{"compound": "Ti4TaPd3", "space_group": "P4/mmm", "method": "DFT (PBEsol)", "density of states within about 0.2 eV of the Fermi level [states/eV per atom]": 1.153, "shear modulus (Hill average) [GPa]": 46.09, "Young's modulus (Hill average) [GPa]": 126.7, "elastic constant C11 [GPa]": 243.4, "elastic constant C12 [GPa]": 86.44, "elastic constant C13 [GPa]": 164.3}
{"compound": "tetragonal RhCaGeSi2", "space_group": "I4mm", "method": "PET-OMat-S (machine-learned potential)", "volume [Å³ per atom]": 18}
{"compound": "cubic AlVNb6", "space_group": "Pm-3", "method": "WC", "remark": "doubtful: it includes the strain energy of another functional's geometry", "energy of formation [eV per atom]": -0.1}
{"compound": "cubic SnTi3C", "space_group": "Pm-3m", "method": "SG4", "Poisson's ratio (Hill average)": 0.375, "longitudinal speed of sound in a polycrystal [km/s]": 5.985, "transverse speed of sound in a polycrystal [km/s]": 2.678, "elastic Debye temperature [K]": 366.4}
{"compound": "cubic ordered In0.25Al0.75As", "space_group": "P-43m", "system": "uniaxial strain ∥ [001]: -0.8%", "method": "DFT (LDA)", "calculated band gap [eV]": 1.1}
{"compound": "cubic HfCaF6", "space_group": "Fm-3m", "method": "DFT (r2SCAN)", "remark": "without LO-TO splitting", "top optical phonon [cm⁻¹]": 641}
{"compound": "trigonal Th2N2Se", "space_group": "P-3m1", "method": "DFT (PBEsol)", "remark": "without LO-TO splitting", "top optical phonon [cm⁻¹]": 484}
{"compound": "monoclinic VZrC", "space_group": "C2/m", "method": "DFT (PBEsol)", "longitudinal speed of sound in a polycrystal [km/s]": 6.366, "transverse speed of sound in a polycrystal [km/s]": 3.276, "elastic Debye temperature [K]": 457.5}